DFT results

r²SCAN predicts that Al-doped polar orthorhombic HfO₂ (Pca2₁) with Al on 12.5% of cation sites and charge-compensating vacancies on 3.12% of O sites (lattice-matched to the polar phase's (001) plane under 0% biaxial strain, own minimum-energy orientation, cation disorder from a single Hf₂₈Al₄O₆₂ SQS) (remark: not checked against measurements; a more distorted form of the stress-free polar phase is lower) has a relative energy with respect to the ferroelectric Pca2_1 film of 0.0 meV per formula unit. PBEsol on HSE06 geometries gives N(O)-Zr(La) in hexagonal La₂O₃ in P-3m1, #164 (charge +3, spin 1/2, on the O site with 4 La at a mean 2.39 Å, about C1 symmetry, nucleus: La with 7 O at 2.31 to 2.94 Å and 1 N at 2.70 Å, 2.7 Å from the atom with the most spin) (remark: the isotropic part lacks core polarization) an isotropic hyperfine constant a_iso of ¹³⁹La of 27.1 MHz and a lanthanum-139 axial hyperfine parameter b (with A∥ = a + 2b) of 14.3 MHz. r²SCAN gives near-interface trivalent silicon (two Si back bonds, one O back bond), HfO₂/SiO₂ bilayer on Si(001) (0.6 Å into the Si from interface 1, the upper (001) face of Si against SiO2, total charge 0, reaction: Si• + HCl → Si-Cl + H) (remark: one path at one site in one model; not checked against measurements) an E(separated products) − E(separated reactants) of 0.61 eV. transition-state theory with Eckart tunneling on r²SCAN-D4//ωB97X-D3(BJ) gives the gas-phase protolysis RhF6 + H2O2 → Rh(OOH)F5 + HF (remark: the same calculation in ωB97M-V missed its lab check on rates; in ωB97M-V at 300 °C it's limited by collisions, so only an upper bound; part of the path wasn't followed, so the barrier may be higher; needs a change of spin, so may be far slower; overstated, as the saddle lies below the reactants) a decadic logarithm of the limiting high-pressure rate constant k_∞ in cm³ molecule⁻¹ s⁻¹ at 100 °C on the quartet potential energy surface of -9.4, a decadic logarithm of the limiting high-pressure rate constant k_∞ in cm³ molecule⁻¹ s⁻¹ at 200 °C on the quartet potential energy surface of -9.6, a decadic logarithm of the limiting high-pressure rate constant k_∞ in cm³ molecule⁻¹ s⁻¹ at 300 °C on the quartet potential energy surface of -9.9 and a decadic logarithm of the limiting high-pressure rate constant k_∞ in cm³ molecule⁻¹ s⁻¹ at 400 °C on the quartet potential energy surface of -10.1. r²SCAN+rVV10 gives the band of the O-H stretch of weakly hydrogen-bonded OH bonded to two Al (mixed with the O-H stretch of hydrogen-bonded OH bonded to two Al; one mode per cell) at the reacting site after the step O-H* + SiH2Cl2 → O-SiH2Cl* + HCl on hydroxylated α-Al₂O₃(0001) (15.3 bridging OH/nm²) (in-plane cell area of 1.4 nm²) (remark: the product may have lower forms) an average length of the stretching bonds of 0.960 Å, a k_∥ (Cartesian, interatomic, along the bond) of 49.1 eV/Å², a relative weight of the specified vibration in the band of 52 % and a H-bond length d(H···Cl) of 2.34 Å. GGA-PBEsol predicts that a single Ga adatom on Pt(100) (remark: the same calculation in r2SCAN+rVV10 missed its lab check on metal adatoms) has an adatom adsorption energy, E_ads = E(slab+atom) − E(slab) − E(atom) of -5.366 eV. HSE gives Bi on Y's site in cubic Y2O3 in Ia-3 (in its lowest form at each charge) (remark: not checked against measurements) a formation energy change ΔE_form of the defect in charge state 0 for a -1.5% hydrostatic change in cell volume of 72 meV, a formation energy change ΔE_form of the defect in charge state 0 for a +1.5% hydrostatic change in cell volume of -70 meV, a change in defect formation energy at -2% biaxial strain in the (001) plane, most favorable orientation, charge state 0 of 93 meV, a change in defect formation energy at +2% biaxial strain in the (001) plane, most favorable orientation, charge state 0 of -100 meV, a formation energy at -1% strain under [110] uniaxial stress relative to the unstrained crystal, charge state 0, energetically most favourable orientation of 16 meV and a formation energy at +1% strain under [110] uniaxial stress relative to the unstrained crystal, charge state 0, energetically most favourable orientation of -22 meV. PBEsol on r²SCAN+rVV10 geometries predicts that a free-standing (010) film of 6 cation layers cut from polar orthorhombic (Pca21) Hf0.5Zr0.5O2 (polar axis c, Hf and Zr in alternate planes, 2×1 cell, bare, doped with 1 La for Hf and 1 interstitial H per 53 Å² cell, dopants in the outermost cation layer) (remark: the same calculation in r2SCAN+rVV10 missed its lab check; the doped film is only metastable with the dopants in the middle; includes a lasting rearrangement of the host with the dopants in the middle) has a dopant segregation energy (mid-film reference, negative when segregation is favored) of -1.502 eV per La. DD-PBE0 gives an O vacancy in amorphous In-Y oxide (In:Y = 5:1) (Fermi level at the conduction band minimum, against ½O2) (remark: a learned potential made the glass; not checked against measurements) a σ(E_f) over sites, q = +2 of 0.53 eV. PBEsol on HSE06 geometries gives Ca on Ga's site next to Fe on Ga's site in wurtzite GaN in P63mc (charge -1, spin 5/2, about Cs symmetry, nucleus: Ga with 4 N at 1.94 to 1.95 Å, 3.15 Å from the atom with the most spin, mean of 2 alike) a ⁶⁹Ga quadrupolar coupling constant C_Q of -1.50 MHz and an atomic spin population (Voronoi partitioning) of 0.012 electrons. transition-state theory on rev-vdW-DF2//r²SCAN+rVV10 gives the reaction O-SiH2(NMe2)* + H2O → O-SiH2(OH)* + HNMe2 (co-reactant's ligand exchange; following O-H* + SiH2(NMe2)2 → O-SiH2(NMe2)* + HNMe2; the grafted Si is bonded to one O of the surface) on (101) surface of α-cristobalite SiO₂ with 4.9 Q³ silanols per nm² (in-plane supercell area of 1.63 nm²) (remark: r2SCAN+rVV10 missed its lab check on barriers) a common logarithm of the rate coefficient in s⁻¹ for reaction from the adsorbed state at T = 300 °C of 6.7 and a common logarithm of the rate coefficient in s⁻¹ for reaction from the adsorbed state at T = 400 °C of 7.3. RPBE predicts that Ta diffusion along the Σ5 (210)[001] symmetric tilt grain boundary in bcc Mo (remark: the same calculation in r2SCAN missed its lab check; may depend on the cell's width) has a ΔE for moving the solute from its most stable bulk Mo site to the segregation site (negative = downhill) of -0.13 eV. harmonic transition-state theory on optB88-vdW//rev-vdW-DF2 gives the reaction Ir(acac)(CO)2* → Ir(acac)(CO)* + CO* on Ir(211) precovered with 7.7 CO per nm² (1.82 nm² cell, acac: acetylacetonate) (remark: the same calculation in rev-vdW-DF2 missed its lab check on clean surfaces' barriers; may be too fast, as any rise to the separated fragments isn't counted) a log10 of the reactive sticking coefficient at 300 °C, neglecting site blocking by the layer of 0.0. DD-r²SCAN predicts that an Au(Zn) center in ZnO (lowest-energy configuration for each charge state) (remark: not checked against measurements) has a relaxation volume in charge state +1 with the Fermi level at the valence band maximum of 11.4 Å3, a relaxation volume in charge state +1 with the Fermi level at the conduction band minimum of 13.9 Å3, a ∂E^f/∂ε_biax, (001) plane, tensile ε > 0, q = +1, E_F = VBM of -246 meV/%, a strain sensitivity of the defect formation energy under [100] uniaxial tensile stress, signed minimum over orientations (q = +1, Fermi level at VBM) of -121 meV/% and a formation energy change per unit tensile strain under [100] uniaxial stress, highest value over orientations, q = +1, E_F at the valence band maximum of -41 meV/%. HSE gives Nb on Al's site in MgAl2O4 spinel in Fd-3m a nearest-neighbor Nb-O distance (charge state -1) of 2.18 Å and a Nb displacement from the ideal lattice site, charge state -1 of 0.01 Å. r²SCAN+rVV10 gives a single Co adatom on the Ru(0001) surface whose outermost layer is one-quarter Cu (remark: not checked against measurements; the slab's magnetism may be an artefact; the added element's arrangement is assumed) an activation energy for adatom hopping along the easiest direction of 0.412 eV. transition-state theory on RPBE predicts that one ruthenium adatom on a 1×1 commensurate rhodium overlayer two atomic layers thick on Cu(111) (remark: not checked against measurements; the adatom is metastable, as it's lower once it enters or rearranges the surface; the adatom is partly embedded, or the surface buckles under it; probably depends on the cell's size; functionals disagree on its spin; the added element's arrangement is assumed; the prefactor is assumed, and may be tenfold off; only a scale, as the barrier is under 3 kT) has a single-path hopping rate in the second most favourable direction at 250 °C of 9.1e+11 s⁻¹ and a single-path hopping rate in the second most favourable direction at 400 °C of 2e+12 s⁻¹. RPBE on rescaled r²SCAN geometries gives a self-supporting film (orientation (110), thickness 0.63 nm) of cubic Al₂Pt in Fm-3m, #225 (3 atomic layers thick, [1-10] transport direction, T = 300 K) (remark: not checked against measurements) a Sharvin conductance per width G_Sh/W at a Fermi-level offset of -0.2 eV of 5.70 G₀/nm, a Sharvin conductance per width G_Sh/W at a Fermi-level offset of -0.1 eV of 6.53 G₀/nm, a Sharvin conductance per width G_Sh/W at a Fermi-level offset of +0.1 eV of 5.11 G₀/nm and a Sharvin conductance per width G_Sh/W at a Fermi-level offset of +0.2 eV of 4.79 G₀/nm. r²SCAN predicts that a Ga atom (bonded to 4 O; 2.94 Å from the defect) at interstitial H (charge -1; as H on metal; nearest metals Ga at 1.5 Å, Zn at 2.1 Å, Ga at 2.5 Å, Ga at 2.8 Å and Ga at 2.9 Å) in amorphous GaZnO_x (Ga/Zn = 5/1) (remark: such values missed their lab check; a learned potential made the glass; usually not the lowest form at this charge) has a ⁷¹Ga quadrupole coupling C_Q (eQV_zz/h) of -15.1 MHz and an EFG asymmetry parameter η of 0.65. rev-vdW-DF2//r²SCAN+rVV10 gives a neutral P atom on As's site in AlAs(110) clean surface (A = 1.36 nm² per surface cell) (remark: r2SCAN+rVV10 missed its lab check) a segregation energy from the sixth atomic layer to the top atomic layer, negative if favourable of 0.22 eV, a ΔE_seg from layer 6 to layer 2, negative when the atom prefers layer 2 of 0.00 eV, a subsurface segregation energy from layer 6 to layer 3, negative if favored of 0.03 eV and a segregation energy from layer 6 to layer 4, negative if favorable of 0.00 eV. LAK on r²SCAN geometries predicts that an O atom (bonded to 3 In and 1 Zn; 3.50 Å from the defect) at interstitial H (charge -1; as H on metal; nearest metals Zn at 1.6 Å, Zn at 2.2 Å, Zn at 2.7 Å, In at 2.8 Å and Zn at 3.0 Å) in amorphous InZnO_x (In/Zn = 2/1) (remark: such values missed their lab check; a learned potential made the glass; usually not the lowest form at this charge; includes a lasting rearrangement of the glass; the sign means little, as η is near 1) has a ¹⁷O QCC (C_Q) of 2.37 MHz. r²SCAN-D4//ωB97X-D3(BJ) predicts that the gas-phase dissociative ionization e⁻ + MnCp(CO)2(CNMe) → MnCp(CO)(CNMe) + CO⁺ + 2 e⁻ (CNMe: methyl isocyanide) (remark: the double hybrid and the other functionals disagree; a ground state's spin is unsure) has a thermodynamic threshold (T = 0 K) of 16.19 eV. r²SCAN+rVV10 predicts that an isolated slab with 6 metal-atom layers built from bulk ferroelectric Pca21 Hf₀.₅Zr₀.₅O₂ in the (100) orientation (polar axis c, Hf and Zr in alternate planes, 1×2 cell, bare, doped with 1 Ta for Hf and 1 N for O per 51 Å² cell, dopants in the outermost cation layer at the face with the lower vacuum level before doping) (remark: not checked against measurements; the doped film is only metastable) has a mean Ta ECoN of 4.2, an average Ta–ligand distance in the first coordination shell of 1.915 Å, a mean Bader charge q_B of tantalum of 2.73 e, an average number of cations coordinated to N of 4, an average N–ligand distance in the first coordination shell of 2.170 Å and a mean Bader charge q_B of nitrogen of -1.62 e. LAK with a full core hole on r²SCAN geometries gives an O atom (of a hydroxyl; neighbours Ga at 1.93 Å (which has 5 O), Ga at 1.94 Å (4 O); H at 0.970 Å; 0.97 Å from the defect) at interstitial H (charge +1; as a hydroxyl; nearest metals Ga at 2.5 Å, Ga at 2.5 Å, Zn at 2.9 Å, In at 3.0 Å and In at 3.9 Å) in amorphous In-Ga-Zn oxide (In:Ga:Zn = 1:2:1) (remark: such values missed their lab check; a learned potential made the glass) an oxygen K-edge absorption threshold shift ΔE relative to the same atom in the absence of the defect of 1.61 eV and a defect-induced shift of the same atom's O K-edge absorption centroid of 0.84 eV.